{"formula": "orthorhombic LaCuHf2N4", "sg": "Cmcm, No. 63", "case": "missing N atom (VN), Wyckoff 4c, x = 0, y = 0.44, z = 0.25, at equilibrium with the competing phases the host would decompose into", "xc": "r²SCAN with HSE06 band edges", "remark": "further charges may be stable", "formation energy with Fermi level at valence band top (charge +3) [eV]": 1.09, "formation energy with Fermi level at valence band top (charge +2) [eV]": 0.79, "formation energy with Fermi level at valence band top (charge +1) [eV]": 0.54, "formation energy with Fermi level at valence band top (charge 0) [eV]": 1.55}
{"formula": "SiSe2", "sg": "P21/c", "case": "Si on Se's site, site 4e at 0.16 0.03 0.2, in the growth that favours it most", "xc": "r²SCAN+rVV10 with HSE06 band edges", "formation energy with Fermi level at valence band top (charge +2) [eV]": 1.60, "formation energy with Fermi level at valence band top (charge +1) [eV]": 1.56, "formation energy with Fermi level at valence band top (charge 0) [eV]": 2.08, "formation energy with Fermi level at valence band top (charge -1) [eV]": 4.14, "formation energy with Fermi level at valence band top (charge -2) [eV]": 6.78}
{"formula": "Mg3ZnO4", "sg": "P-43m", "case": "Cl on O's site, in the growth that favours it most", "xc": "r²SCAN with HSE06 band edges", "remark": "further charges may be stable", "formation energy with Fermi level at valence band top (charge +1) [eV]": -1.81, "formation energy with Fermi level at valence band top (charge 0) [eV]": 2.52}
{"formula": "tetragonal NaInSnS4", "sg": "I-4, No. 82", "case": "F on the S site (FS), at the defect's most favorable μ limit", "xc": "r²SCAN+rVV10 with HSE06 band edges", "remark": "further charges may be stable", "formation energy with Fermi level at valence band top (charge +1) [eV]": -0.86, "formation energy with Fermi level at valence band top (charge 0) [eV]": 1.30, "formation energy with Fermi level at valence band top (charge -1) [eV]": 3.32, "formation energy with Fermi level at valence band top (charge -2) [eV]": 6.62, "formation energy with Fermi level at valence band top (charge -3) [eV]": 9.99}